TbAu2Si2 (I4/mmm): calculated and measured properties

Lattice constant c
- calculated, DFT (PBEsol): 10.07 Å
- experiment: 10.16 Å (ThCr2Si2 type, X-ray powder diffraction)

Lattice constant a
- calculated, DFT (PBEsol): 4.239 Å
- experiment: 4.23 Å (ThCr2Si2 type, X-ray powder diffraction)